First-principles data

With r2SCAN+rVV10, we obtain for the reaction Se-Se + CH3OH → Se-OCH3 + H-Se of one molecule with one Se-Se bond in GeSe$_{2}$ in the amorphous state (at one 2.38 Å bond picked for a low transition state, with the attacked Se bonded to 1 Ge and 1 Se, and the leaving Se to 1 Ge and 1 Se at an angle of 96° to the bond, in the product) (remark: a learned potential made the glass) an atoms-in-molecules (AIM) charge on the Se undergoing attack of 0.23 e, a Bader charge on the leaving Se atom of -0.16 e, a q$_{Bader}$(O of the molecule) of -1.01 e and a partial charge (Bader) on the transferred H of -0.09 e.